DFT results

the nitrogen-on-oxygen substitutional defect in InGaZnO4 (amorphous, 3 K/ps cooling) (fourfold O site in the pristine host, with Ga at 1.85 Å and Zn at 2.03, 2.07 and 2.09 Å) was studied in HSE06 (remark: a learned potential made the glass; not checked against measurements, and a related check on crystals missed; the RPA puts such levels lower in energy; one site in one model), where its charge-state transition level (1+/1−) under the CBM equals 0.86 eV.
Within PBEsol ΔSCF on r2SCAN+rVV10 geometries, a surface O atom (bonded to H and Si, and to Al of the adsorbate; 3.3 Å below the adsorbate-free surface's top heavy atom) beside intact adsorbed AlCl3 on α-cristobalite SiO2 (101) with a trimethylsiloxy grafting density of 2.4 nm⁻² and a surface OH density of 2.4 nm⁻² (surface coverage 0.61 nm⁻²) (remark: its lab check passed, but had no case like this; one of several forms of this termination) is found to have an O 1s binding energy (referenced to the vacuum level of the adsorbate-free surface, calibrated to one measured line) of 539.52 eV and a binding energy offset of the oxygen 1s photoemission peak from the substrate's own peak of 2.29 eV.
Within r2SCAN+rVV10, one Xe atom in 7 at.% F-doped silica glass (SiOF) modeled as Si36F8O68 (at the top of the barrier in one periodic cell's bottleneck, closest contact 3.02 Å between Xe of the gas and O of the glass, opening centred 2.28 Å from the nearest atom of the undisturbed structure) (remark: the glass is a bond-switching model) is found to have a net atomic charge on Xe (Bader) of 0.06 e, a max. glass-atom displacement of 0.75 Å and a strain energy of the glass network of 0.63 eV.
Ge substituting for C in 3C-silicon carbide (charge-neutral) was studied in r²SCAN, where its interatomic separation r(Ge-Si) for the 4 Si atoms closest to Ge equals 2.17 Å and its k_stretch(Ge–Si) for the 4 nearest Si atoms equals 17.1 eV/Å².
Within ωB97X-D3(BJ), gaseous Co(acac)3⁺ (doublet, cation of: tris(acetylacetonato)cobalt) is found to have a Hirshfeld charge of the cobalt atom of 0.32 e, a least positive Hirshfeld charge on one acetylacetonato ligand of 0.03 e, a most positive Hirshfeld charge on one acetylacetonato ligand of 0.61 e, a Hirshfeld spin on Co of 0.02, a lowest Hirshfeld spin population on one acetylacetonato ligand of 0.00 and a highest Hirshfeld spin population on one acetylacetonato ligand of 0.96.
Within rev-vdW-DF2//r2SCAN+rVV10, the reaction Sb (adatom) + Si (top layer) → Sb (top layer) + Si (adatom) (incorporation of an adatom) on bare Si(001)-2×1 surface (surface supercell of 2.36 nm²) (remark: not checked against measurements) is found to have an incorporation energy (negative if favorable) of -0.28 eV.
Within r2SCAN + T-matrix and Boltzmann transport, Co substituting for Ga in monoclinic gallium oxide (oct. Ga site, uncharged, direction-averaged) (remark: this method missed its lab check) is found to have a n_defect for a 10% reduction in κL at 300 K of 3.1e+20 cm⁻³.
Within a mean-field microkinetic model on RPBE//rev-vdW-DF2 (worse than guessing on published processes), Ru(0001) surface under thermal ALD of Ru with Ru(PF3)5, O2 and CH3OH supplied in turn (doses: 10 Pa for 2 s then 100 Pa for 10 s then 100 Pa for 10 s, with 5 s purges) (remark: this model missed its lab check; etching; that may be false, as this functional puts deposition too far uphill; etching may be this functional's error) is found to have a net areal density of Ru atoms added per cycle at 400 °C of -1.1 atoms/nm².
Within scalar-relativistic r2SCAN, the Tc–Os pair (neutral atoms, isolated) (lowest state found, φ defined by V(r) = (Z_1Z_2e²/4πε_0r)φ(r)) (remark: not checked against measurements) is found to have a Coulomb screening function at an internuclear distance of 0.8 Å of 0.0112, a Coulomb screening function at an internuclear distance of 0.9 Å of 0.00737 and a Coulomb screening function at an internuclear distance of 1 Å of 0.00486.
the reaction N(CH3)2* + O* → CH3NCH2* + OH* on Mo(110) was studied in rev-vdW-DF2 (remark: a lower path, on which other bonds change too, may exist), where its TS C···H distance (bond cleavage) equals 1.50 Å, its forming H-O bond distance at the TS equals 1.20 Å, its abs(ν_imag) at the TS, rigid slab equals 1272 cm⁻¹, its net charge on the adsorbate at the saddle point (Bader partitioning) equals -1.53 e and its ΔE_ZPE‡ for the forward reaction equals -0.13 eV.
substitutional Mg on an Zn site with added H near the amorphous HfO2/amorphous InGaZn4O7 interface (2.3 Å from interface 1 on the amorphous InGaZn4O7 side) was studied in r²SCAN (remark: one site in one model; shallow levels aren't counted), where its stable charge q between the valence and conduction band edges of a-InGaZn4O7 equals 1 e.
Within transition-state theory on rev-vdW-DF2//r2SCAN+rVV10, the etch step (*NH)(*O)SiF2 + HF(g) + HF(g) → (*O)SiF3···*NH2 + HF(g) (HF adding across the Si-N back bond, with a second HF as the proton's relay; once the site has reacted with 1 HF) on Si2N2O (amorphous, surface groups per nm²: 1.7 NH2, 3.4 OH, 3.4 NH) (1.18 nm² cell, at the silicon atom that initially has bonds of 1.58 and 1.60 Å to fluorine, 1.62 Å to oxygen and 1.68 Å to nitrogen) (remark: r2SCAN+rVV10 missed its lab check on barriers; a higher saddle may lie on the way; its edge-sharing tetrahedra may be unusually reactive; one patch of a glass that a learned potential made; one site of one small amorphous model; the surface is metastable, as it has a lower form) is found to have a log10(k/s⁻¹) for barrier crossing from the adsorbed state at 25 °C of -3.4, a log10(k/s⁻¹) for barrier crossing from the adsorbed state at 250 °C of 2.9 and a log10(k/s⁻¹) for barrier crossing from the adsorbed state at 600 °C of 6.3.
subsurface interstitial N under the Rh(111) surface (the most weakly bound atom of an adsorbed layer of 10.6 N atoms/nm² (6 per cell), with the others left on the surface, most stable site 2.15 to 4.3 Å deep) was studied in r2SCAN+rVV10 on rescaled rev-vdW-DF2 geometries (remark: the same calculation in rev-vdW-DF2 missed its lab check on pure metals; the slab may have a lower magnetic state; reference state: metastable, as a structure with two adatoms bonded lies lower), where its ΔE relative to on-surface N equals 0.30 eV.
polar orthorhombic (Pca21) HfO2 ((011) film at -2% biaxial strain, single domain, axis 1 the long one and 3 along the polarization as counted from fluorite) was studied in LDA (remark: not checked against measurements), where its piezoelectric stress coefficient e33 equals -1.59 C/m2, its piezoelectric stress coefficient e31 equals -0.84 C/m2, its piezoelectric stress coefficient e32 equals -1.23 C/m2, its piezoelectric stress coefficient e15 equals 0.00 C/m2 and its piezoelectric stress coefficient e24 equals 0.86 C/m2.
Within RPBE on r2SCAN+rVV10 geometries, lone Ir atom on a substrate-free pristine 1T-PtS2 single layer (remark: not checked against measurements) is found to have a cross-layer diffusion barrier from the global-minimum site of 3.10 eV.
the gas-phase dissociation AlHMe2 → AlHMe + CH3 was studied in ωB97M-V//ωB97X-D3(BJ) (remark: not checked against measurements), where its bond dissociation energy D_0 equals 3.62 eV.
polar orthorhombic (Pca21) Hf0.5Zr0.5O2 with Gd on 6.25% of the cation sites and compensating vacancies on 1.56% of the O sites ((001) thin film under +1% biaxial strain, one quasirandom Hf15Zr15Gd2O63 supercell) was studied in r2SCAN+rVV10, where its Gd effective coordination number equals 6.4, its mean Gd bond length equals 2.303 Å, its Hf effective coordination number equals 6.7, its mean Hf bond length equals 2.138 Å, its Zr effective coordination number equals 6.5 and its mean Zr bond length equals 2.148 Å.
The reaction O-H* + Hf(NMe2)4 → O-Hf(NMe2)3* + HNMe2 (Hf(NMe2)4 = tetrakis(dimethylamido)hafnium) at a full inhibitor layer of acetic acid (bound by AcOH + OH* → C2H3O2* + H2O; 4.5 per nm²), less one molecule per cell, on hydroxylated m-ZrO2(-111) surface (4.5 bridging OH/nm²) (surface cell area 1.33 nm², p = 10 Pa) was studied in transition-state theory on r2SCAN+rVV10 (remark: not checked against measurements; from a constrained structure, not a true saddle; with estimated vibrations), where its log10 of the site-normalized net reaction rate in s⁻¹ at 150 °C, with competing channels neglected equals 4.0, its log10 of the site-normalized net reaction rate in s⁻¹ at 250 °C, with competing channels neglected equals 2.1 and its log10 of the site-normalized net reaction rate in s⁻¹ at 350 °C, with competing channels neglected equals 0.4.
Within rev-vdW-DF2, CH3NH* on Co/Si-terminated CoSi(100) is found to have a nearest surface Si distance from adsorbate N of 1.82 Å, a nearest surface Co distance from adsorbate N of 2.06 Å, an internal C-H bond length of the adsorbate of 1.10 Å, an internal C-N bond length of the adsorbate of 1.48 Å and an internal N-H bond length of the adsorbate of 1.02 Å.
Within transition-state theory on rev-vdW-DF2//r2SCAN+rVV10, Si2H6 adsorbed on Si(100)-2×1:H, with a single H on every dimer atom (surface cell area 1.18 nm², p = 10 Pa) (remark: not checked against measurements) is found to have a log10 of the equilibrium fractional coverage by the intact molecule at 250 °C, ignoring reactions of -8.8.
Within PBEsol + dilute-defect thermodynamics, Ru on Si's site in Ru2Si [Pnma] (remark: not checked against measurements) is found to have an effective energy of formation of the defect at low temperature, stoichiometric crystal of 1.02 eV.
Within scalar-relativistic r2SCAN, the Sc–Nb pair (neutral atoms, isolated) (lowest-energy state found, with respect to the isolated atoms) (remark: not checked against measurements) is found to have an interatomic potential energy U(r) at r = 1.2 Å of 45.58 eV, an interatomic potential energy U(r) at r = 1.3 Å of 27.59 eV, an interatomic potential energy U(r) at r = 1.4 Å of 15.92 eV, an interatomic potential energy U(r) at r = 1.5 Å of 8.435 eV, an interatomic potential energy U(r) at r = 1.6 Å of 3.800 eV and an interatomic potential energy U(r) at r = 1.8 Å of -0.315 eV.
Within a collision-limit estimate on PBE0-D3(BJ), the gas-phase reaction WCl5(SH) → WCl5 + SH (remark: not checked against measurements; spin-orbit coupling is treated only roughly) is found to have an upper-limit estimate of log10(k∞ / s⁻¹) at T = 200 °C of 1.9, an upper-limit estimate of log10(k∞ / s⁻¹) at T = 300 °C of 4.6 and an upper-limit estimate of log10(k∞ / s⁻¹) at T = 400 °C of 6.5.
A Ti atom (bonded to 3 O at 1.88 to 2.54 Å and 4 N at 1.97 to 2.38 Å; 2.4 Å from the defect's centre; in the electrode's outer plane) at an N vacancy (in the electrode's outer plane) in a stack of MIM structure with a monoclinic ZrO2(010) dielectric, TiN(001) electrodes and 5.5 × 10¹⁴ cm⁻² of excess O was studied in r²SCAN (remark: one small model of the interface; includes a wider rearrangement of the stack; atoms move off their sites), where its ground-state atoms-in-molecules (AIM) charge on Ti equals 2.07 e.
The reaction Mo(NtBu)2(NMe2)2 → Mo(NtBu)2(NMe2)* + NMe2* (Mo(NtBu)2(NMe2)2 = bis(tert-butylimido)bis(dimethylamido)molybdenum) at a full inhibitor layer of (dimethylamino)trimethylsilane (bound by SiMe3(NMe2) → SiC5H14N* + ½ H2; 2.0 per nm²), less one molecule per cell, on bare W(110) (1.48 nm² cell, gas at 10 Pa) was studied in transition-state theory on optB88-vdW//r2SCAN+rVV10 (remark: not checked against measurements; an unconfirmed saddle; the inhibitors move aside, over an unknown barrier; the product can fall back, so it assumes a further step that takes 1 s; with estimated vibrations), where its log10 of the site-normalized net reaction rate in s⁻¹ at 150 °C, with competing channels neglected equals 0.5, its log10 of the site-normalized net reaction rate in s⁻¹ at 250 °C, with competing channels neglected equals 0.4 and its log10 of the site-normalized net reaction rate in s⁻¹ at 350 °C, with competing channels neglected equals 0.4.
Within PBEsol + Landauer transport, the MnP-type NiSi(010) / CsCl-type IrAl(110) junction (layers listed bottom to top, 4:9 commensurate supercell, up to 1.9% strain, close-packed directions misaligned by 9° between successive crystals) (remark: the same calculation in r2SCAN missed its lab check on sharp joins of pure metals; an idealized interface) is found to have a specific resistance (resistance × area) of 4.00 fΩ m², a mean probability of reflection for electrons arriving from the underlying NiSi of 72.7 %, an average electron reflection probability on incidence from the upper IrAl of 51.0 % and an area-normalized Landauer conductance of 0.1547 ×10¹⁵ S/m².
Within r2SCAN-D4//ωB97X-D3(BJ), the gas-phase dissociative ionization e⁻ + TiCl2I → TiClI + Cl⁺ + 2 e⁻ (remark: not checked against measurements) is found to have a thermochemical threshold at 0 K of 17.67 eV.
Within ωB97M-V without VV10//ωB97X-D3(BJ), gaseous WF2(OH) (name: difluoro(hydroxo)tungsten) (remark: not checked against measurements; a ground state's spin is unsure) is found to have a static isotropic electronic polarizability α_iso of 6.68 Å³.
Within r2SCAN+rVV10, AlN(10-10), with one OH on each top Al and one H on each top N, after replacing 1.1 OH per nm² by Cl (0.93 nm² cell) (remark: from a provisional projection; the starting surface has a lower form) is found to have an ICOHP_avg,before of retained Al–N back bonds for surface Al that ends up bonded to 1 added Cl of -5.43 eV and a bond-averaged ICOHP for intact back bonds from surface Al with 1 added Cl to neighboring N, after modification of -5.47 eV.
the reactant complex of the gas-phase oxidative addition Ru(CO)3 + CH4 → RuH(CH3)(CO)3 (singlet) was studied in ωB97X-D3(BJ), where its entropy change from the isolated reactants at 298 K and 1 bar equals -140.9 J/(mol K), its d(Ru–H) of the additional bond between the reactants equals 2.05 Å, its Ru-H Mayer bond order (extra bond between the reactants) equals 0.15 and its Hirshfeld charge of the first reactant fragment equals -0.08 e.
the gas-phase formation of GeH3OCH3 and H2 from GeH4 and CH3OH by protonolysis was studied in ωB97X-D3(BJ), where its Ge–O internuclear separation for the new bond in the first-listed product equals 1.78 Å, its MBO of the newly formed Ge–O bond in product 1 equals 0.99, its charge on Ge in the first product from Hirshfeld population analysis equals 0.38 e, its distance between the two newly bonded H atoms in the second product equals 0.76 Å and its second-product Mayer bond order for the new H-H bond equals 1.00.
The reaction Hf-N + NH3 → Hf-NH2 + H-N of one molecule with one Hf-N bond in amorphous Hf2Si2O5N2 (at one 2.01 Å bond picked for a low transition state and for a low product, with the attacked Hf bonded to 4 O and 2 N, and the leaving N to 2 Si and 1 Hf at angles of 121° and 138° to the bond) was studied in r2SCAN+rVV10 (remark: this method missed its lab check on reaction energies; a learned potential made the glass; other bonds change too; the search is unsure in glasses with a metal; the attacked bond doesn't fully break), where its G(products) − G(reactants) at 25 °C with each gas at 1 bar equals -0.96 eV, its G(products) − G(reactants) at 400 °C with each gas at 1 bar equals -0.32 eV and its G(products) − G(reactants) at 900 °C with each gas at 1 bar equals 0.48 eV.